Compound & System & Theory & ⟨d⟩ of the stretching bonds [Å] \\
\hline
hydroxylated α-cristobalite SiO2(101) (single silanols, 4.9 OH/nm²) & band of the Si-O stretch of OH bonded to Si (mixed with the bend of OH bonded to Si; motion of the slab's own bonds; 8 modes per cell) at the reacting site before the step O-H* + SiPh(OMe)3 → O-SiPh(OMe)2* + MeOH, simulation cell of 1.6 nm² & rev-vdW-DF2 & 1.644 \\